rhombohedral S2 Sn1 (R$\bar{3}$m) was studied in r2SCAN+rVV10, where its root-mean-square displacement of Sn along one axis at 298 K equals 0.106 Å and its root-mean-square displacement of S along one axis at 298 K equals 0.105 Å.
orthorhombic Ag1 Ba2 F8 (Immm) (temperature: 300 K) was studied in DFT (r2SCAN), where its lattice component of thermal conductivity (κ$_{l}$) equals 1.2 W/m·K, its isotopically pure lattice thermal conductivity equals 1.2 W/m·K, its κ$_{lat}$ (grain size 100 nm) equals 1.1 W/m·K, its phonon thermal diffusivity equals 0.51 mm²/s, its heat capacity at constant volume (C$_{v}$) equals 2.41 MJ/(m³ K) and its C$_{v}$-weighted anharmonic phonon linewidth as % of frequency equals 5.5.
Within hybrid DFT (HSE06), rhombohedral Ag2 O11 Ta4 (R$\bar{3}$c) is found to have a high-frequency dielectric constant of 4.98, a refractive index (RI) of 2.23, a Δn of 0.061, a reflectivity below the band gap of 0.145 and an electronic polarizability of 28.0 Å³ per formula unit.
orthorhombic Se4 Sn3 Sr1 (Cmmm) was studied in r2SCAN+rVV10 (remark: has imaginary modes; without LO-TO splitting), where its highest-frequency Γ mode without LO–TO splitting equals 157 cm-1.